Simulation summary

According to r²SCAN+rVV10, a loss peak (mostly the rock of CH3 bonded to N) in the infrared difference spectrum (after less before, reacting groups only, field normal to the surface, 20 cm-1 line width) of the step O-Hf(NEtMe)(OH)2* + H2O → O-Hf(OH)3* + HNEtMe (earlier: Hf(NEtMe)4 binds at O-H and loses NEtMe as HNEtMe, then H2O replaces the grafted group's NEtMe with OH, releasing HNEtMe (twice)) on (101) surface of α-cristobalite SiO2 with 4.9 Q³ silanols/nm² (supercell cross-section 1.6 nm²) (remark: not checked against measurements; the product may have lower forms) has an infrared intensity lost (per cell, as that of one line of the same height) of 13 km/mol.
According to r²SCAN+rVV10, a loss peak (mostly the O-H stretch of OH bonded to two Al) in the infrared difference spectrum (after less before, reacting groups only, field normal to the surface, 20 cm-1 line width) of the step O-SiMe3* + TiCl4 → O-TiCl3* + SiMe3Cl (earlier: SiMe3(NMe2) binds at O-H and loses NMe2 as HNMe2) on hydroxylated α-Al2O3(0001) slab bearing 15.3 bridging OH per square nanometer of surface (supercell cross-section 1.4 nm²) (remark: not checked against measurements; the product may have lower forms) has an infrared intensity lost (per cell, as that of one line of the same height) of 5.1 km/mol.